First-principles data

Formula, Space group, Case, Functional, Remark, Result
Ir7Ni, C2/m, "+2.4% biaxial strain in the (100) plane, other dimensions held", GFN1-xTB (tight binding), -, E_strained − E_unstrained 23.63 meV atom⁻¹; average in-plane stress (tensile positive) 8.751 GPa
Pt3FeCo4, "I4/mmm, tetragonal", +3% (001) biaxial strain, PET-OMat-S (machine-learned potential), -, E_strained − E_unstrained 17.47 meV atom⁻¹; average in-plane stress (tensile positive) 6.610 GPa
ordered HgS0.5Te0.5, "P-4m2, tetragonal", +1.5% axial strain in the [001] direction, r2SCAN+rVV10, -, E_strained − E_unstrained 0.449 meV atom⁻¹; uniaxial normal stress (compression negative) 0.330 GPa
In2GeGa2Te5, R3m, -1% biaxial strain in the (0001) plane, GGA-PBEsol, doubtful, E_strained − E_unstrained 1.287 meV atom⁻¹
NbCu3Se3S, "R3m, rhombohedral", +1% (11-20) biaxial strain, PET-MAD-S 1.6 (machine-learned potential), -, E_strained − E_unstrained 0.905 meV atom⁻¹; average in-plane stress (tensile positive) 0.681 GPa
ordered In0.5Al0.5N, "P3m1, trigonal", -2% (10-10) biaxial strain, GGA-PBEsol, -, E_strained − E_unstrained 10.51 meV atom⁻¹; average in-plane stress (tensile positive) -6.436 GPa
ordered Hg0.5Zn0.5Te, "R3m, rhombohedral", "(0001)-plane biaxial strain: +2.4%, cell clamped out of plane", PET-MAD-S 1.6 (machine-learned potential), -, E_strained − E_unstrained 10.38 meV atom⁻¹; average in-plane stress (tensile positive) 2.067 GPa
WMo2Al, Ama2, +1.2% uniaxial strain along [001], MACE-MPA-0 (machine-learned potential), -, E_strained − E_unstrained 1.950 meV atom⁻¹; uniaxial normal stress (compression negative) 3.347 GPa
SiO2, P6222, "+1.5% biaxial strain in the (10-10) plane, other dimensions held", GGA-PBEsol, -, E_strained − E_unstrained 5.806 meV atom⁻¹; average in-plane stress (tensile positive) 4.505 GPa
CdZnO2, Pmc21, +3% uniaxial strain along [001], RPBE, -, E_strained − E_unstrained 4.058 meV atom⁻¹; uniaxial normal stress (compression negative) 3.085 GPa
LiCaSb, P4/nmm, +3% biaxial strain in the (001) plane, WC, -, E_strained − E_unstrained 9.488 meV atom⁻¹; average in-plane stress (tensile positive) 1.931 GPa
NiCoRuSi6, "P3m1, trigonal", +1% (0001) biaxial strain, PET-OMat-S (machine-learned potential), -, E_strained − E_unstrained 1.350 meV atom⁻¹; average in-plane stress (tensile positive) 1.656 GPa